First-principles data

According to PBE, titania (P3121) (+0.5% strain applied along the [11-20] axis) has a strain energy E_s of 0.083 meV/atom and a uniaxial stress σ (positive in tension) of 0.251 GPa.
At the PET-MAD-S 1.6+D3(BJ) (machine-learned potential) level, 10H-ZnS (P63mc) (-1.5% uniaxial strain along [11-20]) shows a strain energy E_s of 1.390 meV/atom and a uniaxial stress σ (positive in tension) of -1.503 GPa.
According to MACE-MPA-0 (machine-learned potential), Hf2ZrTi2N5 (Imm2) (-1.6% biaxial strain in the (100) plane) has a strain energy E_s of 8.564 meV/atom and a mean biaxial stress (tension positive) of -7.922 GPa.
According to PET-MAD-S 1.6 (machine-learned potential), GaAlO3 (Cm) (-0.8% biaxial strain in the (001) plane) has a strain energy E_s of 1.510 meV/atom and a mean biaxial stress (tension positive) of -3.107 GPa.
At the SCAN level, zinc-blende cadmium(II) telluride (+1% strain applied along the [001] axis) shows a strain energy E_s of 0.237 meV/atom and a uniaxial stress σ (positive in tension) of 0.260 GPa.
At the MACE-MPA-0+D3(BJ) (machine-learned potential) level, ordered Mo0.5W0.5Se2 (P-3m1) (+1.2% strain applied along the [11-20] axis) shows a strain energy E_s of 1.586 meV/atom and a uniaxial stress σ (positive in tension) of 2.021 GPa.
According to PET-OMat-S (machine-learned potential), VSn2 (P6422) (+1.2% strain applied along the [0001] axis) has a strain energy E_s of 1.073 meV/atom and a uniaxial stress σ (positive in tension) of 1.498 GPa.
According to PBEsol, sinoite (disilicon dinitride oxide) (biaxially strained by -3% in the (010) plane) has a strain energy E_s of 21.03 meV/atom and a mean biaxial stress (tension positive) of -9.380 GPa.